DFT results

Task: estimate the r²SCAN+U result for ZnMnFe4O8 (space group F-43m) (at 600 K).
Answer: lattice thermal conductivity (k_L) 8.1 W/(m K), lattice thermal conductivity κ_l in the absence of isotopic disorder 8.1 W/(m K), κ_lat (grain size 100 nm) 4.9 W/(m K), lattice thermal diffusivity 2.3 mm²/s, constant-volume heat capacity 3.54 MJ/(m³ K) and anharmonic phonon line width in % of frequency (heat-capacity-weighted average) 4.3

Q: What does r²SCAN+U give for CrLaO6Sb (space group Cc) (evaluated at temperature T = 600 K)?
A: The a-axis phonon thermal conductivity κ_ph is 2.7 W/(m K), the κ_ph ∥ b is 2.6 W/(m K) and the lattice thermal conductivity along the c axis is 2.2 W/(m K).

Task: estimate the DFT (r2SCAN) result for N3SbSc4 (space group P6_3/mmc) (evaluated at temperature T = 600 K) (remark: metallic, and in good metals electrons carry most of the heat; the lattice part leaves out scattering by electrons, so may be too high).
Answer: a-axis phonon thermal conductivity κ_ph 6.3 W/(m K), κ_ph ∥ b 6.3 W/(m K) and lattice thermal conductivity along the c axis 2.4 W/(m K)

Task: estimate the r²SCAN+rVV10 result for Ca6S5 (space group C2/m) (evaluated at temperature T = 300 K).
Answer: a-axis phonon thermal conductivity κ_ph 12 W/(m K), κ_ph ∥ b 11 W/(m K) and lattice thermal conductivity along the c axis 12 W/(m K)